LAK on r2SCAN geometries predicts that an O atom (bonded to 2 In and 1 Ga; 3.11 Å from the defect) at an O vacancy (charge +2; the missing O was bonded to 1 In, 2 Ga and 1 Zn; nearest metals Ga at 2.2 Å, Ga at 2.2 Å, In at 2.3 Å, Zn at 2.7 Å and In at 3.3 Å) in non-crystalline InGaZnO4 (remark: such values missed their lab check; a learned potential made the glass) has a ¹⁷O C_Q of 5.35 MHz.
optB88-vdW on rev-vdW-DF2 geometries gives an ordered monolayer of the alkyne C20H38 (Si-H* + R-C≡CH → Si-CH=CHR*, R = octadecyl) on H-capped Si(111) (every first-layer Si bearing a single H) (5.21 molecules per nm², 2 per cell) (remark: this kind of calculation missed its lab check; such changes were mostly too negative) a work function shift ΔΦ on coating (vacuum-level step, excluding band bending) of -1.14 eV.